Formula & Space group & Theory & Formation enthalpy [eV per atom] \\
\hline
CaNi3ZnC & P6/mmm & DFT (r2SCAN) & -0.26 \\
EuAuCd & Pnma & DFT (r2SCAN) & -0.68 \\
Lu3Co11B4 & P6/mmm & DFT (r2SCAN) & -0.31 \\
Ba3SnS5 & I4/mcm & r²SCAN+rVV10 & -1.85 \\
SrTiF5 & C2/c & r²SCAN+U & -3.91 \\
V6FeGa & Pm-3 & DFT (r2SCAN) & -0.16 \\
CaRuRhC2 & I-4m2 & DFT (r2SCAN) & 0.07 \\
ScMn4Ga8 & I4/mmm & DFT (r2SCAN) & -0.25 \\
MoFeRh6 & P4/mmm & DFT (r2SCAN) & -0.19 \\
LaNiIrGe2 & P4/nmm & DFT (r2SCAN) & -0.82 \\
Ta2VMn & P4/mmm & DFT (r2SCAN) & -0.04 \\
MnGe2F6 & C2/c & r²SCAN+U+rVV10 & -2.39 \\
C12H8B2I2 & C2/m & r²SCAN+rVV10 & 0.01 \\
Y2ZrRhPt2Zn3 & Amm2 & DFT (r2SCAN) & -0.88 \\
K2MnZr3S8 & R3m & r²SCAN+rVV10 & -1.68 \\
Ba3Zn2Ge2 & C2/m & DFT (r2SCAN) & -0.47 \\
CaLa4Te5 & I4/mmm & r²SCAN+rVV10 & -1.84 \\
Fr2LiH3 & Cmcm & r²SCAN+rVV10 & -0.29 \\
CoCu2Al8 & C2/m & DFT (r2SCAN) & -0.15 \\
La3Pt2Ga3 & Cmcm & DFT (r2SCAN) & -0.99 \\
C15H14BrN & Cc & r²SCAN+rVV10 & -0.01 \\
Na2PtI6 & R-3 & r²SCAN+rVV10 & -0.74 \\
CrMnIr2 & Pmm2 & DFT (r2SCAN) & -0.33 \\
HgOsBr6 & C2/c & r²SCAN+rVV10 & -0.31 \\
Sc6GaSi2 & Immm & DFT (r2SCAN) & -0.62 \\
RbK2Tl3Cl6 & C2/m & r²SCAN+rVV10 & -1.73 \\
Ba2Ir3Al9 & C2/c & DFT (r2SCAN) & -0.61 \\
Y2Ni2Sn & Cmmm & DFT (r2SCAN) & -0.59 \\
CaHf2WO8 & Cmmm & DFT (r2SCAN) & -3.22 \\
SrCa2Pd6PtB2 & R-3m & DFT (r2SCAN) & -0.66 \\
Ca3Zn2Si3 & Cmcm & DFT (r2SCAN) & -0.48 \\
Bi2AuF12 & P-1 & r²SCAN+rVV10 & -1.79 \\